First-principles data

clean Ge(100)-p(2×2) buckled-dimer surface after addition of 15.6 F atoms per nm², recoil ejection of F from the surface, outermost F coordinated to 1 Ge of the surface, kicked straight out along the normal, lateral cell area 1.28 nm², 0 K
functional: RPBE on r2SCAN geometries
remark: the same calculation in r2SCAN missed its lab check on differences between elements' cohesive energies
frozen-atom removal energy (to take neutral F far away with every atom frozen): 4.69 eV

AlN(10-10) fully terminated with F on the top Al atoms and H on the top N atoms, one per atom, recoil ejection of F from the surface, outermost F coordinated to 1 Al of the surface, kicked straight out along the normal, lateral cell area 0.93 nm², 0 K
functional: HSE06 on r2SCAN geometries
remark: not checked against measurements
frozen-atom removal energy (to take neutral F far away with every atom frozen): 6.95 eV

initially clean W(110) with 3.5 O atoms added per nm², recoil ejection of W from the surface, θ = 0° kick along the outward normal to W, anchored by 10 W-W and 1 W-O bonds, 1.15 Å below the highest atom, 0.85 nm² cell, 0 K
functional: r2SCAN
remark: this method missed its lab check on differences between elements' cohesive energies; the free atom's calculated spin isn't the real one's
frozen-atom removal energy (to take neutral W far away with every atom frozen): 10.55 eV

Cl/Si(100)-(2×1) (two Cl per dimer, one on each atom), recoil ejection of Si from the surface, out-of-plane outward kick to Si, surface bonds 4 Si-Si, 3.15 Å below the highest atom, 1.18 nm² cell, T 0 K
functional: r2SCAN
remark: this method missed its lab check on differences between elements' cohesive energies
frozen-atom removal energy (to take neutral Si far away with every atom frozen): 8.89 eV